{"compound": "platinum", "space_group": "Fm3̄m", "system": "S on Pt's site at the coherent twin boundary on (111)", "method": "r2SCAN meta-GGA", "sulfur Bader net charge at the nearest site to the fault plane [e]": -0.04, "dNN(S), site closest to fault plane [angstrom]": 2.326, "QTAIM charge of S at a site remote from the fault [e]": -0.04, "dNN(S) far from the fault [angstrom]": 2.339, "V_rel (far from the fault) [Å3]": 2.7}
{"compound": "Si₂N₂O (amorphous)", "system": "reaction Si-N + HBr → Si-Br + H-N of one molecule with one Si-N bond, one site chosen for a low TS energy: bond length 1.73 Å, Si under attack bound to 1 O and 3 N, departing N bound to 3 Si at 93° and 156° from the bond", "method": "transition-state theory on r²SCAN+rVV10", "remark": "not checked against measurements; a learned potential made the glass; the highest of 2 saddles; rough, as the saddle's unstable mode wasn't resolved; the attacked bond doesn't fully break; a higher saddle may lie on the way; no tunnelling or back reaction", "log10 of the attempt frequency in s⁻¹ at 25 °C, including the zero-point energy factor": 11.5, "log10 of the first-order rate constant in s⁻¹ at 400 °C for a molecule adjacent to the bond": 8.3, "log10 of the reaction rate per bond in s⁻¹ at 400 °C, in equilibrium with the gas at 1 bar": -4.6, "log10 of the attempt frequency in s⁻¹ at 400 °C, including the zero-point energy factor": 11.9, "log10 of the first-order rate constant in s⁻¹ at 900 °C for a molecule adjacent to the bond": 9.9, "log10 of the reaction rate per bond in s⁻¹ at 900 °C, in equilibrium with the gas at 1 bar": -0.6}
{"compound": "isolated neutral Tc–Ba atom pair", "system": "lowest-lying state found, measured from the free-atom dissociation limit", "method": "scalar-relativistic MP2", "remark": "not checked against measurements; less sure, as one determinant describes the pair poorly", "pair interaction energy at an interatomic distance of 0.6 Å [eV]": 1877.9, "pair interaction energy at an interatomic distance of 2 Å [eV]": -0.031, "pair interaction energy at an interatomic distance of 2.2 Å [eV]": -0.558}
{"compound": "reactant complex of the gas-phase reaction HfCp2Cl2 + cyclo[OSiH2OSiH2OSiH2] → Hf(OSiH2OSiH2OSiH2Cl)Cp2Cl", "system": "singlet; second reactant: a molecular model of a siloxane ring of three Si; surface modeled: silica", "method": "ωB97M-V//ωB97X-D3(BJ)", "remark": "not checked against measurements", "enthalpy at 298 K with respect to the infinitely separated reactants [kJ/mol]": -28.3}
{"compound": "isolated slab with 2 metal-atom layers built from bulk P42/nmc HfO₂ in the (001) orientation", "system": "pristine surface, fixed symmetry, indexed using lattice parameters 3.6, 3.6 and 5.2 Å", "method": "r²SCAN+rVV10", "remark": "the same calculation in HSE06 missed its lab check; keeps its phase only while its symmetry is held; the k-mesh can miss a band edge", "IE from the bulk valence band edge (two-face mean) [eV]": 7.64}
{"compound": "monoclinic ZrO2", "space_group": "P21/c", "system": "interstitial Ti", "method": "r²SCAN with HSE06 band edges", "remark": "a lower state may be missing", "maximum stable charge state, q_max [e]": 4}
{"compound": "pristine Mo(110)", "system": "MoO2Cl2 adsorbed on a full inhibitor layer of ethanol (bound by EtOH → C2H5O* + ½ H2; 5.9 per nm²), less one molecule per cell,, lateral cell area 1.54 nm², under 10 Pa of gas", "method": "transition-state theory on r²SCAN+rVV10", "remark": "not checked against measurements; the reference layer relaxed to a lower form; with estimated vibrations", "log10 θeq of the intact molecule at 400 °C, neglecting reactions": 0.0}
{"compound": "loss of one H atom from adsorbed CH₃C(CH)CHC(CH)CH₃ to the Ru(101̄5) surface, leaving CH₃C(C)CHC(CH)CH₃* and H*", "method": "optB88-vdW//rev-vdW-DF2", "remark": "the same calculation in rev-vdW-DF2 missed its lab check", "activation barrier relative to the adsorbed reactant [eV]": 0.37}
{"compound": "HF attack on a GeCl₂(OH)-OGeH₃ cluster representing GeO₂ with Ge–O bond rupture in aqueous medium", "system": "microsolvated by 3 extra waters, 1 mol/L etchant, associative route", "method": "LC-ωPBE-D3(BJ)/SMD//B3LYP-D4", "remark": "this method missed its lab check; the change with temperature is unreliable; the vibrations don't confirm a saddle", "common logarithm of the transition-state theory (TST) rate per bond per second in 1 molar etchant at 80 °C": 5.1}
{"compound": "the sublimation Cu2(C14H25N2O)2(s) → Cu2(C14H25N2O)2(g) (C14H25N2O has SMILES COC(=NC1CCCCC1)[N-]C1CCCCC1)", "system": "molecular crystal, space group P21/c, 2 formula units per primitive cell", "method": "PBE0-D4//rev-vdW-DF2", "remark": "the same calculation in rev-vdW-DF2 missed its lab check on differences between like compounds", "sublimation energy excluding zero-point and thermal contributions [kJ/mol]": 179.6, "molar enthalpy of sublimation at T = 298 K [kJ/mol]": 176.6, "static sublimation energy (D4 dispersion term only) [kJ/mol]": 211.4}
{"compound": "the reaction Ta(N(CH3)2)2(NH2)* → Ta(HN(CH3)2)(N(CH3)2)(NH)* on N-terminated ε-TaN(10-11)", "method": "rev-vdW-DF2", "remark": "this method missed its lab check", "activation barrier relative to the adsorbed reactant [eV]": 1.04}
{"compound": "TaClBr⁻ formation by electron attachment to gas-phase TaCl₂Br with loss of a neutral chlorine atom", "method": "PBE0-D3(BJ)//ωB97X-D3(BJ)", "remark": "not checked against measurements; a ground state's spin is unsure", "thermochemical reaction threshold ΔE(0 K) [eV]": 3.35}
{"compound": "gaseous MoF6⁻", "system": "doublet, anion of: molybdenum hexafluoride", "method": "ωB97X-D3(BJ)", "Mo Hirshfeld charge [e]": 0.87, "lowest Hirshfeld partial charge on any F atom [e]": -0.33, "most positive Hirshfeld charge on a single F atom [e]": -0.27, "spin population (Hirshfeld) of the molybdenum atom": 0.80, "lowest integrated spin density on a single F atom (Hirshfeld partitioning)": -0.01, "most positive spin population of an individual fluorine atom from Hirshfeld analysis": 0.06}
{"compound": "amorphous 3:1:1 indium-gallium-zinc oxide", "system": "In atom (bonded to 6 O; 3.88 Å from the defect) at an O vacancy (charge +2; the missing O was bonded to 2 In, 1 Ga and 1 Zn; nearest metals Zn at 2.1 Å, In at 2.4 Å, Ga at 2.5 Å, In at 2.7 Å and Zn at 3.3 Å)", "method": "HSE06 on r²SCAN geometries", "remark": "such values missed their lab check, which had only other elements; a learned potential made the glass; includes a lasting rearrangement of the glass", "quadrupole coupling constant C_Q of ¹¹⁵In [MHz]": 133}
{"compound": "rutile germania", "space_group": "P4₂/mnm", "system": "carbon substituting for germanium (C_Ge), under the most favourable growth conditions for the dopant, Δμ_C = -1.89 eV and Δμ_Ge = -3.25 eV relative to the elemental phases", "method": "r²SCAN with HSE06 band edges", "remark": "not checked against measurements", "defect formation energy at the valence band maximum (q = +3) [eV]": 2.50, "defect formation energy at the valence band maximum (q = 0) [eV]": 4.17, "defect formation energy at the valence band maximum (q = -1) [eV]": 8.81, "defect formation energy at mid-gap [eV]": 4.17}
{"compound": "wurtzite-structured Al₀.₇₅Sc₀.₂₅N(0001) thin film with boron-terminated TiB₂(0001) top and bottom electrodes shorted together", "system": "8 cation planes thick, ordered alloy with zigzag chains of the rarer cation, AlB2-type TiB2 strained to fit the film, abrupt single-domain model, planes counted from the interface that the polarization points away from", "method": "r²SCAN+rVV10", "remark": "not checked against measurements; the electrode is strained by up to 6.8%", "mean Bader charge per cation in cation plane 7 [e]": 2.26, "mean Bader charge per cation in cation plane 8 [e]": 2.21}
{"compound": "Ag at the coincidence interface of Cu(111) with Al-terminated wurtzite AlN(0001)", "system": "one solute atom per 0.72 nm², matched at 13:9 surface cells, rotated by 13.9°, AlN strained by -2.2% and -2.2%", "method": "r2SCAN meta-GGA", "remark": "this method missed its lab check; an idealized interface, with no sites tried inside the AlN; the conductor would break within itself first; includes a transfer of charge that parted faces wouldn't have", "Rice-Wang change in work of separation per solute atom, solute on the AlN fracture surface (negative if embrittling) [eV]": -0.36, "change in work of separation per unit area, solute on the AlN fracture surface [J m⁻²]": -0.08}
{"compound": "complexation equilibrium [Co(H₂O)₆]²⁺ + C₆H₄O₂²⁻ ⇌ [Co(C₆H₄O₂)(H₂O)₄] + 2 H₂O in water", "system": "ligand, in any protonation state: catecholate", "method": "ωB97M-V/SMD//B3LYP-D4 with 12 explicit outer waters", "remark": "this method missed its lab check; the method's mean absolute error on like measurements is 1.8 log units", "log10 of the association constant at 25 °C": 16.3, "ΔG° of reaction at 25 °C [kJ/mol]": -93.1}
{"compound": "the gas-phase reaction SnF3 → SnF2 + F", "method": "CCSD(T)//PBE0-D3(BJ)", "DH_298 (bond dissociation enthalpy) [kJ/mol]": 240.9}
{"compound": "4H-silicon carbide", "system": "carbon divacancy (Vac_C–Vac_C), 4H polytype, charge -1, spin 1/2, on the quasi-cubic site of C and the quasi-cubic site of C, about C1 symmetry, nucleus: Si with 4 C at 1.88 to 1.89 Å, 3.05 Å from the atom with the most spin", "method": "HSE06 hybrid DFT", "spin density integrated over the atom's Voronoi cell [electrons]": 0.018, "net s-electron spin within the atom's projector augmented-wave sphere [electrons]": 0.003, "integrated p spin density inside the atomic PAW sphere [electrons]": 0.006, "d contribution to the site's PAW-sphere spin magnetisation [electrons]": 0.003}
{"compound": "Mn_i (intralayer) in free-standing monolayer 2H-WSe₂", "method": "rev-vdW-DF2", "remark": "the same atoms are lower as another defect; not checked against measurements", "binding energy of the free neutral atom to the sheet (positive if bound) [eV]": 0.51}
{"compound": "arsenic selenide", "space_group": "C2/m", "system": "nickel interstitial (Niᵢ), best-case growth conditions for incorporation, μ_Ni = -0.79 eV with the elemental standard state as zero", "method": "r²SCAN+rVV10 with HSE06 band edges", "remark": "a lower state may be missing; the defect may not keep this charge in a larger cell; not checked against measurements", "defect formation energy at the valence band maximum (q = +3) [eV]": 0.57}
{"compound": "amorphous 1:3:2 indium-gallium-zinc oxide", "system": "Zn atom (neighbours O at 1.91, 1.95 and 2.10 Å; H at 1.61 Å; nearest metal Ga at 2.99 Å; 1.61 Å from the defect) at interstitial H (charge -1; as H on metal; nearest metals Zn at 1.6 Å, In at 2.1 Å, Ga at 2.4 Å, Ga at 3.1 Å and Ga at 3.2 Å)", "method": "r2SCAN meta-GGA", "remark": "not checked against measurements; a learned potential made the glass; usually not the lowest form at this charge; includes a lasting rearrangement of the glass; without the cell's charged background, about 0.2 eV higher per unit of positive charge; with the core hole its sign may differ", "initial-state Zn 1s core-level binding energy shift relative to the Zn average in the defect-free film [eV]": 0.62, "ΔEB(Zn 1s, initial state) with respect to the same site in the defect-free cell [eV]": 0.33}
{"compound": "interstitial O in non-crystalline In-Ga oxide of metal ratio In:Ga = 1:5", "system": "at a site where it rests at charge 0 as a peroxide ion, with O bonded to Ga at 1.89 Å, In at 2.19 Å, and O bonded to Ga at 1.92 Å, Ga at 1.99 Å, Fermi level at the conduction band minimum, against ½O2", "method": "HSE06 (relaxed in HSE06)", "remark": "a learned potential made the glass; not checked against measurements, and a related check on crystals missed; one site in one model", "E^f (q = 0) [eV]": 1.11, "E^f (q = -2) [eV]": -1.89}